compound	symmetry	case	theory	surface energy [J m-2]
Rb2Mo3O9(TeO3)	R3, no. 146	(0001) surface	DFT-r2SCAN	0.3
(110) ZnAl2SiN4 surface	P-42m, no. 111	-	DFT-r2SCAN	2.3
Cs3SbTe4	Pnma	(013) surface	r2SCAN+rVV10	0.2
(210) NaAl4W3Re4O27 surface	Pc, no. 7	-	DFT-r2SCAN	1.1